DFT results

At the r2SCAN with spin–orbit coupling level, cesium ruthenium arsenide (CsRu2As2) in No. 139 (relaxed using the r2SCAN functional) shows a product ρλ of resistivity and mean free path (constant mean free path, along a) of 16.2 ×10⁻¹⁶ Ω m², a product ρλ of resistivity and mean free path (constant mean free path, along c) of 80.8 ×10⁻¹⁶ Ω m² and a product ρλ of resistivity and mean free path (constant mean free path, from the conductivity's mean over directions) of 22.1 ×10⁻¹⁶ Ω m². According to B2GP-PLYP-D3(BJ)//ωB97X-D3(BJ), the gas-phase dissociation SiF(NMe2)2 → SiF(NMe2) + NMe2 (remark: not checked against measurements) has a bond dissociation energy at 0 K of 1.91 eV. At the rev-vdW-DF2 level, B(ads) on the (Al,Ni)-terminated (110) face of NiAl (1.4 × 10¹⁴ B atoms/cm², lowest-energy position) (remark: this method missed its lab check on pure metals) shows an adsorption energy (B taken from gaseous BH3 minus 3/2 H2, negative if exothermic) of -0.35 eV. According to DD-r2SCAN, a vacancy of Ga in InGaZnO4 in P2/m (with its cations ordered, in its lowest form at each charge) (remark: a doubtful state; not checked against measurements) has a relaxation volume (charge 0) of 4.9 Å³. At the harmonic transition-state theory on RPBE//rev-vdW-DF2 level, the elementary step RuOF4* + B* → RuOF3* + BF* on Ru(0001) (remark: a lower path, on which other bonds change too, may exist) shows a log10 of the forward rate constant in s⁻¹ (200 °C, per site at unit coverages) of 2.7, a log10 of the forward rate constant in s⁻¹ (300 °C, per site at unit coverages) of 4.5, a log10 of the forward rate constant in s⁻¹ (400 °C, per site at unit coverages) of 5.8 and a log10 of the backward rate constant in s⁻¹ (300 °C, per site at unit coverages) of -14.6. According to HSE06 hybrid DFT, Ni on the Al site in alpha-aluminium oxide (charge state -1, 2 unpaired electrons) has a distance from Ni to O (the 3 nearest O) of 1.97 Å, a stretching force constant between Ni and O (the 3 nearest O) of 7.0 eV/Å², a distance from Ni to O (the 4th to 6th nearest O) of 2.07 Å and a stretching force constant between Ni and O (the 4th to 6th nearest O) of 3.3 eV/Å². According to transition-state theory on rev-vdW-DF2//r2SCAN+rVV10, the reaction Si-H* + Mo(cht)(CO)3 → Si-Mo(CO)3(cht·H)* (Mo(cht)(CO)3 = tricarbonyl(cycloheptatriene)molybdenum) on Si(100)-2×1:H, with a single H on every dimer atom (1.18 nm² surface unit cell, gas-phase pressure of 10 Pa) (remark: this method missed its lab check on sticking probabilities; the product can fall back, so it assumes a further step that takes 1 s) has a log10 of the net rate per site in s⁻¹, ignoring competing reactions (150 °C) of -13.7, a log10 of the net rate per site in s⁻¹, ignoring competing reactions (250 °C) of -13.9, a log10 of the net rate per site in s⁻¹, ignoring competing reactions (350 °C) of -14.0 and a log10 of the net rate per site in s⁻¹, ignoring competing reactions (450 °C) of -14.1. At the LAK level, safflorite (cobalt diarsenide) in No. 58 (r2SCAN-relaxed structure, c < a < b) shows a ballistic conductance per area (across the (111) plane) of 0.412 ×10¹⁵ S/m². At the r2SCAN+rVV10 level, the etch step *Al + *Cl → AlCl(g) (the Al is an adatom, and takes Cl from the terrace) on Al(111) with 0.9 Cl/nm² on the terrace (A = 1.10 nm² per surface cell) (remark: the saddle may be that of another motion) shows a Al-Cl distance at the transition state (a bond that the reaction forms) of 3.65 Å and a lower bound on the transition state's imaginary frequency of 43 cm-1. According to a collision-limit estimate on PBE0-D3(BJ), the gas-phase reaction CoCp2 → CoCp + Cp (remark: not checked against measurements; a ground state's spin is unsure) has a log10 of an upper bound on the high-pressure rate constant in s⁻¹ (200 °C) of -18.0, a log10 of an upper bound on the high-pressure rate constant in s⁻¹ (300 °C) of -11.4 and a log10 of an upper bound on the high-pressure rate constant in s⁻¹ (400 °C) of -6.7. At the B3LYP-D4/C-PCM level, the second transition state in the aqueous cleavage of the Si-N bond of Si(OSiH3)2(OH)-NHSiH3 (a cluster model of silicon oxynitride) by HF with H3O⁺ (3 further explicit waters, etchant at 1 mol/L, its parts already together, associative path; at this point: Si-N breaks) shows a Si-N distance (bond to the leaving group) of 2.514 Å and a magnitude of the imaginary frequency of 150 cm-1. At the r2SCAN+rVV10 level, wurtzite GaN doped with 33.3% Gd on the cation sites (σ = 0, Ga32Gd16N48 SQS (one configuration), homogeneous P reversal, wurtzite → h-BN-like → inverted wurtzite) (remark: 4f levels left out) shows a volume per cation site (at the transition state) of 26.77 Å³, a c/a ratio (at the transition state) of 1.383 and a calculated band gap (at the transition state) of 1.5 eV.